## TaWMo₂ in P4/mmm, #123
PET-MAD-S 1.6 (machine-learned potential) results
lowest optical phonon frequency at Γ (imaginary shown as negative): 104.0 cm⁻¹

## NaSO₂Br in P2₁/m, #11
DFT (PBEsol) results
lowest optical phonon frequency at Γ (imaginary shown as negative): 37.17 cm⁻¹

## In4AlAs5 in I-4
DFT (PBEsol) results
lowest optical phonon frequency at Γ (imaginary shown as negative): 59.48 cm⁻¹

## ZrNb2WN4 in P3m1
PET-OMAD-S (machine-learned potential) results
lowest optical phonon frequency at Γ (imaginary shown as negative): 97.68 cm⁻¹

## NiZn₁₃ in C2/m, #12
PET-OMat-S (machine-learned potential) results
lowest optical phonon frequency at Γ (imaginary shown as negative): 44.46 cm⁻¹

## Fe2Pt5Ni3 in P4/mmm
PET-OMat-S (machine-learned potential) results
lowest optical phonon frequency at Γ (imaginary shown as negative): 43.43 cm⁻¹

## Ra2SrPo3 in P-3m1
PET-MAD-S 1.6 (machine-learned potential) results
lowest optical phonon frequency at Γ (imaginary shown as negative): 44.15 cm⁻¹

## Sr₄PbS₅ in I4/m, #87
PET-OMat-S (machine-learned potential) results
lowest optical phonon frequency at Γ (imaginary shown as negative): 13.76 cm⁻¹